| Compound | Symmetry | System | Functional | Remark | Result |
|---|---|---|---|---|---|
| S2Si | P6322 | - | r2SCAN meta-GGA | - | lowest optical phonon at the zone centre (negative if imaginary) -165.6 cm⁻¹; mean electronic relative permittivity 4.640; long-wavelength refractive index (mean over directions) 2.154; birefringence (extraordinary less ordinary index) 0.131 |
| HfTiMoNi | F-43m | - | HSE06 hybrid DFT | - | density of states within about 0.2 eV of the Fermi level 0.365 states/eV per atom; mean Fermi velocity 4.342 10⁵ m/s; shear modulus (Hill average) 79.52 GPa; Young's modulus (Hill average) 206.5 GPa; elastic constant C11 302.7 GPa; elastic constant C12 104.4 GPa |
| BaMnSO | P21/m | - | DD-RSH-CAM | - | computed band gap 3.37 eV |
| AsNO | Cc | - | HSE06 hybrid DFT | - | computed smallest direct gap 4.840 eV |
| O4SiTi | I-4m2 | - | PBEsol+U | - | bulk modulus 210 GPa |
| K2HgSnSe4 | I-42m | -1.5% biaxial strain in the (001) plane | DFT (PBEsol) | - | lowest optical phonon at the zone centre (negative if imaginary) 37.97 cm⁻¹ |
| AuCa4Cu3Ga2 | Cm | - | PET-MAD-S 1.6 (machine-learned potential) | without LO-TO splitting | top optical phonon 213 cm-1 |
| LaNi2Ga5 | Immm | - | BLYP | - | density of states within about 0.4 eV of the Fermi level 0.426 states/eV per atom |